* CeThO4 in P4/mmm: r²SCAN+rVV10 formation energy -4.00 eV per atom
* rhombohedral Ca2HgBr6 in R-3, (0001) surface plane, against: CdTe: HSE06, with the vacuum from r²SCAN+rVV10 HSE06 ionization potential 7.96 eV, EA (HSE06) 4.56 eV
* tetragonal HgThV2O8 in I-4m2: DFT-HSE06 calculated minimum direct band gap 4.19 eV
* monoclinic TlVO3·H2O in P21: DFT-r2SCAN E_compound − E_competing phases 23 meV/atom